At the r²SCAN+rVV10 level, one CO molecule in amorphous SiOCN containing 11 atomic percent hydrogen (modeled as Si40O40N18C10H14) (at one cell's bottleneck, in a ring of 9 Si, 3 C, 3 N and 3 O atoms, centred 2.23 Å from the nearest atom of the undisturbed glass, closest contact O to H 2.38 Å, at the transition state) (remark: the glass is a bond-switching model; for the intact gas, which may also react with the glass; the barrier is only a lower bound for its path) shows a harmonic wavenumber of the guest with the glass held still (highest mode) of 2170 cm-1, a harmonic wavenumber of the guest with the glass held still (2nd highest mode) of 300 cm-1, a harmonic wavenumber of the guest with the glass held still (3rd highest mode) of 200 cm-1, a harmonic wavenumber of the guest with the glass held still (4th highest mode) of 180 cm-1 and a harmonic wavenumber of the guest with the glass held still (5th highest mode) of 160 cm-1.
At the ωB97M-V//ωB97X-D3(BJ) level, the gas-phase dissociation Cu(allyl)2⁺ → Cu(allyl)⁺ + allyl (remark: not checked against measurements) shows a dissociation energy at 0 K of 2.80 eV.
According to ωB97M(2)//PBE0-D3(BJ), the gas-phase reaction SiCl3(StBu) → SiCl3(SH) + Me2C=CH2 (remark: not checked against measurements) has a reaction enthalpy at 298 K of 81.3 kJ/mol.
According to r²SCAN+rVV10, an isolated slab with 6 metal-atom layers built from bulk P42/nmc HfO2 in the (110) orientation (reference cell for hkl: 3.6 × 3.6 × 5.2 Å, adsorbate loading per face: 1 H2O per 26 Å²) (remark: not checked against measurements; it may have no barrier to the lower form; sensitive to the arrangement of H; only metastable) has a magnitude of the difference between its faces' vacuum levels of 0.03 eV.
According to DD-PBE0 on HSE06 geometries, interstitial Ir in diamond cubic Si [Fd-3m] (charge 0, spin 1/2, about Cs symmetry, nucleus: Si with 4 Si at 2.35 to 2.37 Å, 3.8 Å from the atom with the most spin, mean of 2 alike) (remark: the isotropic part lacks core polarization) has an isotropic ²⁹Si hyperfine coupling a of -15.0 MHz and an axial ²⁹Si hyperfine coupling b (A∥ = a + 2b) of -2.00 MHz.
At the r²SCAN+rVV10 level, (Zn, Zr)-codoped w-AlN with Zn on 8.33% and Zr on 8.33% of cation sites ((0001) epitaxial film, 0% biaxial strain, alloy modeled by one Al40Zn4Zr4N48 SQS) shows a mean Bader charge of Al of 2.50 e, a mean Bader charge of Zn of 1.09 e, a mean Bader charge of Zr of 2.29 e and a mean Bader charge of N of -2.36 e.
According to RPBE, a single Pt atom adsorbed on TiN(111) with a complete O overlayer at the bulk-continuation N sites (remark: the same calculation in r2SCAN+rVV10 missed its lab check on metal adatoms; the adatom is metastable, as it's lower once it enters or rearranges the surface; an idealized termination) has an adsorption energy from the free atom (negative if bound) of -0.926 eV.
At the r²SCAN+rVV10//rev-vdW-DF2 level, the reaction Ru(CH2CHCH2)2(cod)(g) + 5/3 chd(g) → Ru(s) + 5/3 cyclo[CH2CH2CH2CH2CHCH](g) + 14/3 CH2CCH2(g) (chd: 1,3-cyclohexadiene, cod: 1,5-cyclooctadiene) (remark: this method missed its lab check, putting depositions too far uphill) shows an electronic reaction energy of 5.56 eV, a reaction free energy with each gas at 1 bar (200 °C) of 1.62 eV, a reaction free energy with each gas at 1 bar (300 °C) of 0.89 eV and a reaction free energy with each gas at 1 bar (400 °C) of 0.17 eV.
At the DFT-r2SCAN level, wurtzite AlN alloyed with Lu at 16.7% of the cation sites (zero stress, single Al40Lu8N48 SQS, lowest-energy unconstrained switching path found, 48 f.u. reversed) (remark: not checked against measurements) shows a switching barrier of 73.6 meV per formula unit.
According to r²SCAN+rVV10, a surface Cu atom (bonded to 9 Cu, and to O of the adsorbate; 0.1 Å above the adsorbate-free surface's top heavy atom; one of 2 alike) beside intact adsorbed Hf(OMe)4 on Cu(111) (clean surface) (adsorption density 1.14 nm⁻²) has a shortest bond length Cu-Cu of 2.53 Å, a longest bond length Cu-Cu of 2.60 Å and a bond length Cu-O (to the adsorbate) of 2.02 Å.
At the RPBE//rev-vdW-DF2 level, the SiCl4 adsorbate on a Ni/Si-terminated NiSi(010) slab (bulk axes b < a < c) (remark: the same calculation in rev-vdW-DF2 missed its lab check) shows an adsorption energy (negative if bound) of 0.28 eV and a formation energy (against HCl(g), SiH4(g) and H2(g)) of -2.47 eV.
At the DFT-r2SCAN level, an O atom (bonded to 2 In and 1 Ga; 3.40 Å from the defect) at an O vacancy holding two H (charge +2; as one H on metal and a hydroxyl; the missing O was bonded to 3 In and 1 Ga; nearest metals In at 2.1 Å, Ga at 2.1 Å, In at 2.4 Å, In at 2.6 Å and In at 3.3 Å) in a-InGaO (In:Ga = 2:1) (remark: not checked against measurements; a learned potential made the glass; without the cell's charged background, about 0.2 eV higher per unit of positive charge; with the core hole its sign may differ) shows an initial-state O 1s binding-energy shift (relative to its element's mean in the defect-free film) of -0.11 eV and an initial-state O 1s binding-energy shift (relative to the same atom without the defect) of 0.01 eV.
At the optB88-vdW//r²SCAN+rVV10 level, tricarbonyl(trimethylenemethane)ruthenium adsorbed on a full inhibitor layer of pivalic acid (bound by tBuCOOH + OH* → C5H9O2* + H2O; 2.8 per nm²) on amorphous SiO2 film surface with an areal OH density of 4.1/nm² (in-plane cell area 1.45 nm²) (remark: not checked against measurements; one patch of a glass that a learned potential made; the slab has a lower form) shows a molecular adsorption energy (negative if bound) of -0.89 eV.
According to DFT (LDA), a (111) rs-MgO/rs-CaO SL (R-3m symmetry, 1/1 cation layers per period, zero-stress geometry, a ≤ b ≤ c in pseudocubic notation, single-domain state at constant strain and 0 K) (remark: not checked against measurements; r2SCAN+rVV10 misses the rise in permittivity seen in real (Be,Mg)O films) has a mean static permittivity of 12.7, a static permittivity normal to the layers of 12.7, a static permittivity along a of 12.7, a static permittivity along b of 12.7 and a static permittivity along c of 12.7.
At the r²SCAN+rVV10 level, N on the O site (N_O) in alpha-SnO [P4/nmm, #129] shows a Bader charge of the N atom (defect charge -1) of -1.62 e.
At the rev-vdW-DF2 level, the elementary step IrF5* + * → IrF4* + F* on Ir(211) shows a Ir-F distance in the transition state (breaking bond) of 2.46 Å, a magnitude of the transition state's imaginary frequency (rigid slab) of 172 cm-1, a net Bader charge on the adsorbate in the transition state of -1.37 e and a zero-point correction to the forward barrier of -0.04 eV.